First-principles data

We ran r2SCAN meta-GGA on CaNdNi6 (R3m) and found that its E_f is -0.2 eV atom⁻¹.
When HfNi2S6Zr (P2/m, #10) is calculated with r2SCAN+rVV10, the mass density is 5.15 g/cm3, the energy relative to competing phases is 55 meV atom⁻¹, the cohesive energy Ec is 5.32 eV atom⁻¹ and the N(EF) is 0.24 per eV per atom.
When CoMn (Imma, #74) is calculated with r2SCAN meta-GGA, the magnetic moment is 2.6 μ_B/atom.
We ran r2SCAN+rVV10 on MgSe3Zr (P21/m, #11) and found that its calculated direct gap Eg^dir is 0.85 eV.
We ran r2SCAN meta-GGA on Nd6O12Tc (R-3, #148) (remark: 4f moments left out; the magnetic order is undecided) and found that its magnetic moment is 0.1 μ_B/atom.
We ran r2SCAN meta-GGA on Ba2MoPdTe4 (P21/m, #11) and found that its mass density is 6.05 g/cm3, its energy relative to competing phases is 123 meV atom⁻¹, its cohesive energy Ec is 3.97 eV atom⁻¹ and its N(EF) is 0.17 per eV per atom.
When Mo2O7Sr (P1, #1) is calculated with r2SCAN meta-GGA, the calculated bandgap is 0.0 eV.
We ran r2SCAN+U on GaInO6V2 (P-3m1, #164) (remark: the magnetic order is undecided) and found that its largest local moment is 1.57 μB and its saturation magnetisation μ_0M_s is 0.00 T.